Calculated properties

freestanding HfO₂ membrane with (101) faces and 8 cation layers, derived from the polar oIII polymorph (Pca2_1), c as the polar axis, 1 O removed from each side per 36 Å² cell, 2 F added for every O removed by one-shot HSE06 on r²SCAN+rVV10 orbitals and geometries (remark: this method missed its lab check; it may have no barrier to the lower form; only metastable; the k-mesh can miss a band edge) -> bulk-referenced IP on the positive side of the polarization 8.19 eV, ionisation energy from the bulk band edge (polarisation's negative face) 10.54 eV
slab model of the tetragonal ZrO₂ (101) surface (P42/nmc, free-standing, 2 cation layers), H₂O adsorbed on both surfaces at 4 per 45 Å² each, indexed to lattice parameters 3.6, 3.6 and 5.2 Å by r²SCAN+rVV10 (remark: the same calculation in HSE06 missed its lab check; sensitive to the arrangement of H; the k-mesh can miss a band edge) -> bulk-referenced ionization potential (average of the two surfaces) 6.01 eV
M-phase (P21/c) Hf₀.₅Zr₀.₅O₂ (011) film with 8 layers of metal ions and vacuum on both sides, Hf and Zr planes interleaved one by one, 1×2 periodic cell, both faces bare by one-shot HSE06 on r²SCAN+rVV10 orbitals and geometries (remark: this method missed its lab check; the k-mesh can miss a band edge) -> bulk-referenced ionization potential (average of the two surfaces) 7.05 eV